Simulation summary

Li2NaRh3Sn3Zr3 (space group No. 44), at 12 GPa
functional: HSE
lowest optical phonon at the zone centre (negative if imaginary): 113.5 cm⁻¹

ordered InP0.5As0.25Sb0.25 (space group No. 160)
functional: GGA-PBEsol
lowest optical phonon at the zone centre (negative if imaginary): 30.02 cm⁻¹
mean lattice thermal conductivity at 300 K: 10.30 W/(m K)
lattice thermal conductivity across the c axis at 300 K: 11.64 W/(m K)
mean lattice thermal conductivity at 300 K with a single isotope of each element: 10.33 W/(m K)

Ca2SnGeS4 (space group P2/m), on the lattice of Ca2SnGeSe4
functional: r²SCAN
lowest optical phonon at the zone centre (negative if imaginary): -117.2 cm⁻¹

W-Mo-Rh-Pt compound WMoRhPt (space group No. 47)
functional: GGA-PBEsol
lowest optical phonon at the zone centre (negative if imaginary): 111.9 cm⁻¹
electron-phonon coupling constant λ: 0.502
electrons' mean free path at 300 K: 7.325 nm

barium lead fluoride Ba2PbF6 (space group No. 71), -0.8% equibiaxial strain in (010)
functional: r²SCAN
lowest optical phonon at the zone centre (negative if imaginary): 40.28 cm⁻¹

CSi7 (space group No. 38)
functional: MACE-MPA-0 (machine-learned potential)
lowest optical phonon at the zone centre (negative if imaginary): 103.7 cm⁻¹

CdCu2GeSe2Te2 (space group No. 5)
functional: GGA-PBEsol
lowest optical phonon at the zone centre (negative if imaginary): 43.27 cm⁻¹

Sc-Ti-Fe compound ScTiFe4 (space group No. 216)
functional: r²SCAN
remark: doubtful
lowest optical phonon at the zone centre (negative if imaginary): 190.8 cm⁻¹

cesium hexafluoroaurate (CsAuF6) (space group No. 148), -3% equibiaxial strain in (10-10)
functional: GGA-PBEsol
lowest optical phonon at the zone centre (negative if imaginary): 49.06 cm⁻¹
mean electronic relative permittivity: 2.537
long-wavelength refractive index (mean over directions): 1.593

1T-SnSe2 (space group P-3m1), +3% shear strain between [11-20] and [1-100]
functional: rVV10
lowest optical phonon at the zone centre (negative if imaginary): 116.6 cm⁻¹

ordered Cd0.4Zn0.6S0.4Se0.6 (space group No. 160), -2% equibiaxial strain in (11-20)
functional: GGA-PBEsol
lowest optical phonon at the zone centre (negative if imaginary): 27.20 cm⁻¹

BCuHg2S4 (space group No. 82), uniaxial strain ∥ [100]: -0.75%
functional: GGA-PBEsol
lowest optical phonon at the zone centre (negative if imaginary): 34.62 cm⁻¹